* elementary step cyclo[CH2CHCHCHCH2CHCHCH]* → cyclo[CH2CHCHCHCHCHCHCH]* + H* over Si-terminated PtSi(011) (lattice parameters b < a < c): harmonic transition-state theory on RPBE//rev-vdW-DF2 log10(k1/s⁻¹), forward step, T = 200 °C 6.3, log10(k1/s⁻¹), forward step, T = 300 °C 7.4, log10(k1/s⁻¹), forward step, T = 400 °C 8.2, log10 of the reverse rate constant in s⁻¹ at 300 °C, per site at unit coverages 8.3
* conversion of ZnCl* + H* to Zn* + HCl* over the tungsten (110) surface: harmonic transition-state theory on r2SCAN+rVV10//rev-vdW-DF2 (remark: the same calculation in rev-vdW-DF2 missed its lab check on barriers; no saddle was found on the path) log₁₀(k1/s⁻¹), forward step, per site with θ = 1 for each adsorbed reactant, T = 200 °C -10.7, log₁₀(k1/s⁻¹), forward step, per site with θ = 1 for each adsorbed reactant, T = 300 °C -6.0, log₁₀(k1/s⁻¹), forward step, per site with θ = 1 for each adsorbed reactant, T = 400 °C -2.7, log10 of the reverse rate constant in s⁻¹ at 300 °C, per site at unit coverages 10.9
* dissociation of adsorbed CH3CHCH3 into adsorbed CH3CCH3 and an adsorbed H atom on Al-terminated γ-TiAl(110): harmonic transition-state theory on optB88-vdW//rev-vdW-DF2 (remark: the same calculation in rev-vdW-DF2 missed its lab check on barriers) log10(k1/s⁻¹), forward step, T = 200 °C 2.3, log10(k1/s⁻¹), forward step, T = 300 °C 4.2, log10(k1/s⁻¹), forward step, T = 400 °C 5.5, log10 of the reverse rate constant in s⁻¹ at 300 °C, per site at unit coverages 4.9
* the reaction RuO2* → RuO* + O* on Ru(10-11): harmonic transition-state theory on rev-vdW-DF2 (remark: this method missed its lab check on barriers) log10(k1/s⁻¹), forward step, T = 200 °C 6.1, log10(k1/s⁻¹), forward step, T = 300 °C 7.4, log10(k1/s⁻¹), forward step, T = 400 °C 8.4, log10 of the reverse rate constant in s⁻¹ at 300 °C, per site at unit coverages 6.4, log₁₀ of the surface reaction probability per collision from the gas phase at 300 °C 0.0
* reaction tmeda* → CH3N(CH2)CH2CH2N(CH3)CH3* + H* on Si-terminated CoSi2(111), tmeda: tetramethylethylenediamine: harmonic transition-state theory on optB88-vdW//rev-vdW-DF2 (remark: the same calculation in rev-vdW-DF2 missed its lab check on barriers) log10(k1/s⁻¹), forward step, T = 200 °C -0.1, log10(k1/s⁻¹), forward step, T = 300 °C 2.1, log10(k1/s⁻¹), forward step, T = 400 °C 3.6, log10 of the reverse rate constant in s⁻¹ at 300 °C, per site at unit coverages 4.9, log₁₀ of the surface reaction probability per collision from the gas phase at 300 °C -3.1
* *SiClCH3 → *CH3 + *SiCl on the Si-terminated (10-12) facet of TaSi2: harmonic transition-state theory on rev-vdW-DF2 (remark: this method missed its lab check on barriers; a lower path, on which other bonds change too, may exist) log10(k1/s⁻¹), forward step, T = 200 °C -0.6, log10(k1/s⁻¹), forward step, T = 300 °C 1.8, log10(k1/s⁻¹), forward step, T = 400 °C 3.4, log10 of the reverse rate constant in s⁻¹ at 300 °C, per site at unit coverages -0.9
* the reaction CH3CH* → CH3C* + H* on Si-terminated C49-TiSi2(021) (axes a < c < b): harmonic transition-state theory on optB88-vdW//rev-vdW-DF2 (remark: the same calculation in rev-vdW-DF2 missed its lab check on barriers) log10(k1/s⁻¹), forward step, T = 200 °C 6.5, log10(k1/s⁻¹), forward step, T = 300 °C 7.6, log10(k1/s⁻¹), forward step, T = 400 °C 8.4, log10 of the reverse rate constant in s⁻¹ at 300 °C, per site at unit coverages 4.2
* bond scission step MoONCl2* → MoOCl2* + N* on the Mo/N-terminated (001) facet of β-Mo2N: harmonic transition-state theory on rev-vdW-DF2 (remark: this method missed its lab check on barriers) log10(k1/s⁻¹), forward step, T = 200 °C -4.7, log10(k1/s⁻¹), forward step, T = 300 °C -1.5, log10(k1/s⁻¹), forward step, T = 400 °C 0.7, log10 of the reverse rate constant in s⁻¹ at 300 °C, per site at unit coverages -0.4
* *CHCH2OH → *CCH2OH + *H over Ir(111): harmonic transition-state theory on optB88-vdW//rev-vdW-DF2 (remark: the same calculation in rev-vdW-DF2 missed its lab check on barriers) log10(k1/s⁻¹), forward step, T = 200 °C 9.3, log10(k1/s⁻¹), forward step, T = 300 °C 9.9, log10(k1/s⁻¹), forward step, T = 400 °C 10.4, log10 of the reverse rate constant in s⁻¹ at 300 °C, per site at unit coverages 4.3
* Mo(CH2CHCH2)(CO)2* → Mo(CH2CHCH2)(CO)* + CO* on Mo(321): harmonic transition-state theory on RPBE//rev-vdW-DF2 (remark: the saddle has no imaginary mode on a rigid slab) log10(k1/s⁻¹), forward step, T = 200 °C 6.5, log10(k1/s⁻¹), forward step, T = 300 °C 7.5, log10(k1/s⁻¹), forward step, T = 400 °C 8.3, log10 of the reverse rate constant in s⁻¹ at 300 °C, per site at unit coverages 6.2
* the reaction CH2OH* → CH2* + OH* on Ni/Si-terminated NiSi(010) (axes b < a < c): harmonic transition-state theory on RPBE//rev-vdW-DF2 log10(k1/s⁻¹), forward step, T = 200 °C 9.4, log10(k1/s⁻¹), forward step, T = 300 °C 10.2, log10(k1/s⁻¹), forward step, T = 400 °C 10.7, log10 of the reverse rate constant in s⁻¹ at 300 °C, per site at unit coverages -3.7
* the reaction SiI3N(C(CH3)(NCH3))(CH3)* → SiI2N(C(CH3)(NCH3))(CH3)* + I* on Si-terminated IrSi(011) (axes b < a < c): harmonic transition-state theory on r2SCAN+rVV10//rev-vdW-DF2 (remark: the same calculation in rev-vdW-DF2 missed its lab check on barriers; a lower, chelated state may have been missed) log10(k1/s⁻¹), forward step, T = 200 °C 11.8, log10(k1/s⁻¹), forward step, T = 300 °C 11.9, log10(k1/s⁻¹), forward step, T = 400 °C 12.0